compound, space group, functional, result
Ba3Mg4Cu11, "P-3m1, #164", r2SCAN, largest atomic magnetic moment 0.07 μ_B; net magnetization 0.02 T; absolute value of the spin polarization at EF 4 %
AcTeBr, "P4/nmm, #129", r2SCAN, calculated electronic band gap 1.23 eV